Computed values

gaseous RuO2F2 (name: difluorodioxoruthenium) was studied in ωB97M-V//ωB97X-D3(BJ), where its ground-state spin multiplicity equals 1.

gaseous Cu(hfac)2(SMe2) (hfac: hexafluoroacetylacetonato) was studied in ωB97M-V//PBE0-D3(BJ), where its ground-state spin multiplicity equals 2.

Within ωB97M-V//PBE0-D3(BJ), gaseous WOCl3 is found to have a ground-state spin multiplicity of 2.

gaseous Ir(acac)3 (acac: acetylacetonate) was studied in ωB97M-V//PBE0-D3(BJ), where its ground-state spin multiplicity equals 1.

Within ωB97M-V//ωB97X-D3(BJ), gaseous NMe2⁻ (anion of: dimethylaminyl radical) is found to have a ground-state spin multiplicity of 1.

gaseous MoCl4I was studied in ωB97M-V//ωB97X-D3(BJ), where its ground-state spin multiplicity equals 2.

gaseous CrOF3⁻ (anion of: trifluorooxochromium) was studied in ωB97M-V//ωB97X-D3(BJ), where its ground-state spin multiplicity equals 3.

Within ωB97M-V//ωB97X-D3(BJ), gaseous Al(allyl)2⁻ (anion of: bis(allyl)aluminium) is found to have a ground-state spin multiplicity of 1.

Within ωB97M-V//ωB97X-D3(BJ), gaseous Al(C5Me5) (name: (pentamethylcyclopentadienyl)aluminium) is found to have a ground-state spin multiplicity of 1.

Within ωB97M-V//ωB97X-D3(BJ), gaseous LuBr (name: lutetium monobromide) is found to have a ground-state spin multiplicity of 1.

Within ωB97M-V//ωB97X-D3(BJ), gaseous CFBrI⁻ (anion of: bromofluoroiodomethyl radical) is found to have a ground-state spin multiplicity of 1.

gaseous Zr(MeCp)Me (name: methyl(methylcyclopentadienyl)zirconium) was studied in ωB97M-V//ωB97X-D3(BJ), where its ground-state spin multiplicity equals 3.

Within ωB97M-V//PBE0-D3(BJ), gaseous RhHCl2 (remark: a ground state's spin is unsure) is found to have a ground-state spin multiplicity of 3.

gaseous NiCl2(py) (name: dichloro(pyridine)nickel) was studied in ωB97M-V//ωB97X-D3(BJ), where its ground-state spin multiplicity equals 3.

Within ωB97M-V//ωB97X-D3(BJ), gaseous RhH(PF3)⁺ (cation of: hydrido(trifluorophosphine)rhodium) is found to have a ground-state spin multiplicity of 2.

gaseous Si(NC4H8)⁻ (anion of: (pyrrolidino)silicon) was studied in ωB97M-V//ωB97X-D3(BJ) (remark: a ground state's spin is unsure), where its ground-state spin multiplicity equals 3.